Calculated properties

| Compound | System | Functional | Separation between the titanium atom and each of its 3 nearest nitrogen atoms [angstrom] | Longitudinal force constant ΦL(Ti–N) for the 3 N atoms nearest to Ti [eV/Å²] | d(Ti–N) for the 4th nearest N atom [angstrom] | Ti–N stretching force constant for the 4th nearest N atom [eV/Å²] |
|---|---|---|---|---|---|---|
| wurtzite aluminum nitride | Ti at the Al position, q = +1 | PBEsol | 1.91 | 13.2 | 1.93 | 11.4 |